Calculations on K2AgPtCl6 (P21/c) with HSEsol yield a cell volume per atom of 25 Å³ per atom.
Calculations on HgIBr (mercuric bromoiodide) (P213) with r²SCAN+D4 yield a cell volume per atom of 39 Å³ per atom.
When Sn (grey tin, Fd-3m) is measured, the formation enthalpy is -2.09 kJ/mol, or -0.0217 eV/atom (298 K, relative to white tin). With r2SCAN, we obtain for beta-elemental tin a formation enthalpy of 0.1 eV per atom.
With r2SCAN, we obtain for LiTiRhAs (F-43m) a magnetization M of 0.2 μB/atom.
Calculations on La3Al11 (Immm) with PBE yield a cell volume per atom of 21 Å³ per atom.
With r2SCAN, we obtain for Mg2Hf2CuP4 (P-6m2) a formation enthalpy of -0.9 eV per atom.
In the lab, Tl4SiS4 (phase not stated) shows a band gap of 2.2 eV. Calculations on Tl4SiS4 (F-43m) with PBE yield a calculated energy gap of 0.6 eV.
Calculations on Mn2VO4 (Fd-3m) with r2SCAN yield a cell volume per atom of 11 Å³ per atom.
With HSE06, we obtain for Ba4NF5 (P2/m) a calculated minimum vertical gap between the valence and conduction bands of 2.88 eV and a density of 5.13 g/cc.
With r²SCAN+rVV10, we obtain for TaTeCl (P31m) a cell volume per atom of 25 Å³ per atom.
Calculations on HgNb2O6 (Pbcn) with r2SCAN yield a cell volume per atom of 13 Å³ per atom.
Calculations on NdGa (Cmcm) with PBE yield a formation enthalpy of -0.6 eV per atom.